Simulation summary

CsCl-type RhIn [Pm3̄m], (211) slab | PBEsol | surface formation energy: 1.45 J m-2